We ran PBEsol on Li1 Na1 Sb1 Tl1 (space group R3m) (remark: doubtful: it relaxed to a cell whose proportions differ from the given one's by over 8%) and found that its volume per atom is 27 Å³ per atom.

When InAl2PAs2 (space group Immm) is calculated with PBEsol, the volume per atom is 19 Å³ per atom.